Task: estimate the r2SCAN result for off-center F on Al's site in AlCu (space group C2/m) (Al site, Wyckoff position 4i, nearest neighbor Cu at 2.43 Å, β = 125°) (remark: not checked against measurements).
Answer: relative formation energy of F (most stable site = 0) under extreme Cu-rich conditions, at which a native defect forms at no energy cost 0.72 eV, relative formation energy of F (most stable site = 0) under extreme Al-rich conditions, at which a native defect forms at no energy cost 1.63 eV and formation energy relative to the most stable F site, at the midpoint of the chemical potential range 1.18 eV